At the r2SCAN+SOC level, In(Si) (next to 2 Si and 4 Ti) in monoclinic Ti3WSi8 (space group C2) (on 1 of 24 sublattice sites) shows a near-Fermi-level density of states (DOS, window half-width ≈ 0.4 eV) of 0.360 states/eV per atom.

At the PW91 level, monoclinic ordered Ge0.375Sn0.375Si0.25 (space group Cm) shows a near-Fermi-level density of states (DOS, window half-width ≈ 0.4 eV) of 0.078 states/eV per atom.

At the SCAN level, famatinite Cu3SbS4 (space group I-42m) shows a near-Fermi-level density of states (DOS, window half-width ≈ 0.4 eV) of 0.254 states/eV per atom.

According to PBEsol, orthorhombic RuWO5 (space group Amm2) ((100) biaxial strain ε∥ = +0.75%, ordered-cell indexing) (remark: doubtful: the average over energy may be far from the value at the Fermi level itself, and can even change the other way) has a near-Fermi-level density of states (DOS, window half-width ≈ 0.4 eV) of 0.254 states/eV per atom.

According to r2SCAN+rVV10, V(Co)^0 (site 2 of 2) in hexagonal ordered Ta0.5Nb0.5Co3 (space group P-6m2) (supercell of 24 atoms) has a near-Fermi-level density of states (DOS, window half-width ≈ 0.4 eV) of 0.949 states/eV per atom.

According to PBE, Bi(Sn) in hexagonal ordered Si0.5Ge0.25Sn0.25 (space group P-6m2) (on 1 of 8 sublattice sites) has a near-Fermi-level density of states (DOS, window half-width ≈ 0.4 eV) of 0.173 states/eV per atom.

According to PBEsol, a sheet of SnGeTe2Se2 has a near-Fermi-level density of states (DOS, window half-width ≈ 0.4 eV) of 0.418 states/eV per atom and a mixing enthalpy ΔH_mix with respect to SnGeSe4 and SnGeTe4 in the same 2D structure of 31.41 meV atom⁻¹.

According to LAK, Nb(Hf) in tetragonal HfAl (space group P4/mmm) (with 12.5% niobium) has a near-Fermi-level density of states (DOS, window half-width ≈ 0.4 eV) of 0.571 states/eV per atom.